Compound, Symmetry, System, Functional, Remark, Result
amorphous 1:3:6 indium-gallium-zinc oxide, -, "Ga atom (bonded to 4 O; 3.59 Å from the defect) at an O vacancy (charge 0; the missing O was bonded to 4 Zn; nearest metals Zn at 1.6 Å, Zn at 1.8 Å, Zn at 1.8 Å, Zn at 2.9 Å and Zn at 3.1 Å)", DFT (r2SCAN), not checked against measurements; a learned potential made the glass; with the core hole its sign may differ, "Ga 1s binding energy shift without final-state effects, relative to the Ga average in the defect-free film 0.29 eV; initial-state Ga 1s core-level binding energy shift relative to the same atom in the defect-free structure -0.04 eV"
SiIN(C(CH₃)(NCH₃))(CH₃)(ads) → SiN(C(CH₃)(NCH₃))(CH₃)(ads) + I(ads) on NiSi(010) with Ni/Si termination (axes b < a < c), -, -, optB88-vdW//rev-vdW-DF2, not checked against measurements, "energy change of the surface reaction, each species adsorbed on its own -0.14 eV"
[Sn(C₃H₄N₂)₂(H₂O)₂]2+ (solvent: water), -, "distorted seesaw, singlet, ligand bound by 2 ring N, protonated at ring N ×2; ligand, in any protonation state: imidazole", ωB97M-V/SMD//B3LYP-D4 with no outer waters, -, IAO net charge q(Sn) 1.11 e; mean intrinsic atomic orbital charge per imidazole ligand 0.31 e; average IAO charge per water ligand 0.13 e; charge of the most positive hydrogen atom in the intrinsic atomic orbital basis 0.431 e
Si–Si scission by aqueous NH₄⁺/HF₂⁻ in SiHF₂-SiH₃ (Si cluster model), -, "3 further explicit waters, etchant at 1 mol/L, its parts already together, associative path", ωB97M-V/SMD//B3LYP-D4, this method missed its lab check, "G(Int3) − G(separated reactants) at 25 °C (Int3: bond cleaved, new group on the centre) 33.2 kJ/mol; relative Gibbs energy of the post-reaction complex (25 °C, separated reactants as zero) -144.6 kJ/mol"
Fd-3m diamond containing 2.8×10²¹ cm⁻³ of substitutional As (1.56% of all C sites), -, "periodic array of neutral dopants, at the undoped r2SCAN lattice, no spin-orbit coupling", HSE06 on r2SCAN geometries, this method missed its lab check, "calculated shift in band-gap energy when the undoped host is given as many electrons, balanced by a uniform positive background charge -0.071 eV; electron optical effective mass (undoped host, same electron concentration, jellium background) 0.419 m₀; unscreened ω_p of the jellium-compensated pristine host at equal electron concentration 3.02 eV"
rutile titanium dioxide, -, "Ru_{Ti} defect, net spin 1 μB at charge -1 and 0 μB at charge -2", hybrid DFT (HSE06), "depends on the cell's size; such barriers missed their lab check, and real ones can be far lower", "height of the crossing point above the initial-state minimum in the configuration coordinate diagram, electron capture at q = -1 0.01 eV; Marcus-theory energy barrier to electron capture, initial charge -1 0.01 eV"
"one Zn adatom at the A step of Cu(111), the step with a square microfacet", -, -, transition-state theory on r2SCAN+rVV10, "this method missed its lab check on barriers; only a scale, as the barrier is under 3 kT", hop frequency per pathway on the terrace at 25 °C 1.8e+11 s⁻¹; hop frequency per pathway on the terrace at 100 °C 2.8e+11 s⁻¹; hop frequency per pathway on the terrace at 250 °C 4.6e+11 s⁻¹; hop frequency per pathway on the terrace at 400 °C 6e+11 s⁻¹
zinc-blende GaAs, F-43m, "O on As's site next to S on As's site, charge +1, spin 1/2, about Cs symmetry, nucleus: As with 4 Ga at 2.45 to 2.46 Å, 6.23 Å from the atom with the most spin, mean of 2 alike", r2SCAN on HSE06 geometries, this charge is never the stable one; the isotropic part lacks core polarization; in a test radical the isotropic part was over 25% off the all-electron value, "A_iso(⁷⁵As) 40.9 MHz; b(⁷⁵As) (anisotropic hf term, A∥ = a + 2b) 6.56 MHz"
reaction RhCp(CO)2* → Rh(CO)2* + (Cp)* on Rh(211) precovered with 1.7 (Cp) per nm², -, 1.78 nm² cell, harmonic transition-state theory on rev-vdW-DF2, "this method missed its lab check on clean surfaces' barriers; the layer rearranges into a higher form than its reference, and a lower one may exist; an adsorbate's ring lies on the surface, and has nearly left its metal; the search may have missed a lower arrangement of the layer; may be too fast, as any rise to the separated fragments isn't counted", log10(k_f/s⁻¹) at 200 °C 8.4; log10(k_f/s⁻¹) at 300 °C 9.4; log10(k_f/s⁻¹) at 400 °C 10.0
RuSi, Pm-3m, "Li migration by the vacancy mechanism, on Ru's site, paired with a vacancy of Ru", optB86b-vdW on r2SCAN geometries, not checked against measurements, "vacancy–solute binding energy, positive for attraction 0.10 eV"
polar orthorhombic (Pca21) HfO₂ with Lu on 6.25% of the cation sites and compensating vacancies on 1.56% of the O sites, -, "(111) film at -2% biaxial strain, one quasi-random Hf30Lu2O63 cell", DFT (r2SCAN), not checked against measurements, "mean static dielectric constant at fixed strain 20.3; static relative permittivity ε_r along the film normal at constant strain 21.4; direction-averaged optical permittivity 4.66; static dielectric constant for E ∥ a (long axis), clamped cell 18.0; ε_22^S (static) 21.5; static dielectric constant along the polar c axis at fixed strain 21.4"
amorphous 2:1:2 indium-gallium-zinc oxide, -, hydroxyl's O at interstitial H (charge -1; with two electrons trapped on metals), HSE06 on r2SCAN geometries, such values missed their lab check; a learned potential made the glass; most sites may ionize in a larger cell; some sites aren't minima in HSE06; most sites include a lasting rearrangement of the glass; most sites are probably less stable than at charge +1, "30-site mean of the magnitude of C_Q = eQV_zz/h for O-17 5.39 MHz; minimum magnitude of the ¹⁷O quadrupolar coupling constant C_Q over 30 sites 3.22 MHz; largest absolute ¹⁷O NQCC (C_Q) of 30 oxygen sites 7.17 MHz; ¹⁷O C_Q magnitude std. dev. (1σ, 30 sites) 1.07 MHz; average absolute quadrupolar coupling constant C_Q of O-17, 3 sites bonded to 2 In 6.29 MHz; mean magnitude of the ¹⁷O quadrupolar coupling constant C_Q over the 3 sites coordinated by 2 In and 1 Ga 4.34 MHz"
"Mg-substituted 4H-SiC (P63mc, 6.25% of C atoms replaced, dopant density 3.0×10²¹ cm⁻³)", -, "periodic array of neutral dopants, site beside 4 Si (quasi-cubic), at the undoped r2SCAN lattice, site symmetry 1, no spin-orbit coupling", DFT (r2SCAN), "not checked against measurements; the structure may be peculiar to so small a cell; another form is close in energy, and other methods may prefer it", "calculated band center of the second-lowest in-gap dopant band relative to E_VBM 2.31 eV; calculated bottom of the second impurity band from the bottom of the gap, referenced to the valence band maximum 2.08 eV; calculated second-lowest in-gap impurity-band top, E − E_VBM 2.49 eV; filling of the second-lowest impurity band in the gap 100 %; Mg projection of the second impurity band up from the bottom of the gap 5 %; projection onto Mg's neighbours of the second-lowest in-gap impurity band 42 %"
AlH2(N(CH3)2) adsorbed on Al-terminated D023-ZrAl3(110), -, -, r2SCAN+rVV10//rev-vdW-DF2, the same calculation in rev-vdW-DF2 missed its lab check, "adsorbate binding energy (negative = attractive) -2.76 eV; E_f (vs. Al(s), CH₄(g), NH₃(g), H₂(g)) -0.02 eV"
MoCl* → Mo* + Cl* on Si-terminated Mo₃Si(110) with 5.9 O/nm² precoverage, -, 1.35 nm² cell, rev-vdW-DF2, "this method puts whole depositions too far uphill; the layer rearranges into a higher form than its reference, and a lower one may exist", "energy change of the surface reaction, each species adsorbed on its own 0.72 eV"
the reaction MoF5* → MoF4* + F* on Mo(110) precovered with 10.7 CO per nm², -, 1.12 nm² cell, r2SCAN+rVV10//rev-vdW-DF2, the same calculation in rev-vdW-DF2 missed its lab check on clean surfaces' barriers; any barrier to entering the layer is left out, TS energy vs. gas-phase reactant -1.40 eV
"indium gallium oxide (amorphous, 2 In per 1 Ga)", -, "O atom (neighbours Ga at 1.91 Å (which has 4 O), In at 2.12 Å (5 O), In at 2.21 Å (5 O), In at 2.31 Å (6 O); 2.32 Å from the defect) at an O vacancy (charge 0; the missing O was bonded to 4 In; nearest metals In at 1.7 Å, In at 1.9 Å, In at 2.3 Å, In at 2.4 Å and Ga at 3.5 Å)", HSE06 on r2SCAN geometries, such values missed their lab check; a learned potential made the glass; it may ionize in a larger cell, oxygen-17 quadrupolar coupling C_Q 2.59 MHz; quadrupolar asymmetry parameter η_Q 0.33
HF₂⁻ attack on the Ge-Ge bond of Ge(OGeH₃)₂(GeH₃)-GeH₃ in aqueous solution (cluster model of native-oxide-covered germanium), -, "3 further explicit waters, etchant at 1 mol/L, direct path with no adduct", ωB97M-V/SMD//B3LYP-D4, this method missed its lab check; the change with temperature is unreliable; ωB97M-V's barriers for Ge and SiGe are far above those from measured etch rates, "overall free-energy barrier ΔG‡ (80 °C, largest climb from the reactants or any earlier minimum) 125.8 kJ/mol; lg(k/s⁻¹) per bond from Eyring theory at 80 °C and c(etchant) = 1 mol/L -5.7"
4H-SiC, P63mc, "As on Si's site next to interstitial H, on the quasi-cubic site of Si, net spin 1 μB at charge +1 and 0 μB at charge 0, in a metastable form at charge 0", DFT (r2SCAN), one charge is never the lowest (negative U); such values missed their lab check, "ΔE_rel at q = +1, initial geometry q = 0 0.58 eV; HR factor, q = +1, starting at the q = 0 geometry 11; effective phonon energy ħΩ in charge state +1, along the +1/0 configuration coordinate 47 meV; ΔE_rel at q = 0, initial geometry q = +1 0.58 eV; HR factor, q = 0, starting at the q = +1 geometry 11; effective phonon energy ħΩ in charge state 0, along the +1/0 configuration coordinate 49 meV"
"solution-phase oxidation by ClO⁻ of the Si–Si linkage in Si(SiH₃)₂F–SiH₃ (a cluster mimicking silicon, with water as solvent)", -, "3 further explicit waters, etchant at 1 mol/L, an alternative to the lowest path found, multistep oxidation", r2SCAN-D4/SMD//B3LYP-D4, "this method missed its lab check; rough, as a constrained structure stands in for a saddle; only the oxidant's O transfer was searched, and its Cl transfer may be much faster", "overall free-energy barrier ΔG‡ (25 °C, largest climb from the reactants or any earlier minimum) 41.0 kJ/mol"
ordered ZnSe₀.₂₅S₀.₇₅, "P4̄3m, #215", "Ge_{Zn} defect, an ordered alloy", r2SCAN with HSE06 band edges, a charge may not be stable; such peaks were too low in GaN, luminescence band maximum for radiative capture of an electron by the defect with charge +1 1.06 eV
In on Al's site near the interface of Al2O3 on As-terminated In0.5Ga0.5As(001), -, "5.1 Å into the amorphous Al2O3 from interface 1, the upper As-terminated (001) face of In0.5Ga0.5As against Al2O3, at a site bonded to 5 O", hybrid DFT (HSE06), one site in one model; a metastable level; includes a wider rearrangement of the stack; not converged with the cell's size; this method missed its lab check; includes rebonding, ΔQ between the relaxed geometries of charge states -1 and -2 8.8 amu^½ Å
gaseous Ge(SH), -, name: (sulfanyl)germanium, binary-encounter-Bethe (BEB) theory on G0W0 levels//ωB97X-D3(BJ), not checked against measurements, ⟨σ_ion v⟩ for Maxwellian electrons at kT_e = 2 eV 8.1e-16 m³/s; ⟨σ_ion v⟩ for Maxwellian electrons at kT_e = 3 eV 4.5e-15 m³/s; ⟨σ_ion v⟩ for Maxwellian electrons at kT_e = 5 eV 2.1e-14 m³/s; ⟨σ_ion v⟩ for Maxwellian electrons at kT_e = 10 eV 8.4e-14 m³/s
"magnesium at a Σ5 coincidence-site-lattice symmetric tilt boundary in fcc Al, (310) plane and [001] tilt axis", -, 0.99 solute atoms per nm², RPBE, the same calculation in r2SCAN missed its lab check, "lowest segregation energy E_seg,min with respect to the most stable solute site in bulk Al (negative if bound) -0.49 eV"